Simulation summary

[PET-MAD-S 1.6 (machine-learned potential)] tetragonal NbTaK2O6 (No. 123), biaxial ε∥ = -0.5%, (110) plane: volume per atom = 13 Å³/atom
[PBE+D3(BJ)] 2H-tungsten diselenide, +3% equibiaxial strain in (0001), other strain components zero (remark: doubtful): ε∞ (isotropic average) = 13.19